Calculations on intermetallic BaRhSn2 (Cmcm, orthorhombic) with r²SCAN yield an atomic volume of 27 A^3/atom. Calculations on intermetallic TaNb2Pt3 (Pmma, orthorhombic) with r²SCAN yield an atomic volume of 16 A^3/atom. With r2SCAN+rVV10, we obtain for Fr1 O3 Sb1 (R-3, rhombohedral) an atomic volume of 21 A^3/atom. Calculations on the calcium nickel iridium germanide Ca2NiIr3Ge4 (P-4m2, tetragonal) with r²SCAN yield an atomic volume of 18 A^3/atom. Calculations on Sr3CaMg8 (R3m) with r²SCAN yield an atomic volume of 31 A^3/atom. Calculations on Cl1 Cu1 F4 (P2/c, monoclinic) with r2SCAN+rVV10 yield an atomic volume of 14 A^3/atom. Calculations on CeCmPo6 (Amm2, orthorhombic) with r2SCAN+rVV10 yield an atomic volume of 34 A^3/atom. Calculations on intermetallic ZrNbZn4 (F-43m, cubic) with r²SCAN yield an atomic volume of 16 A^3/atom.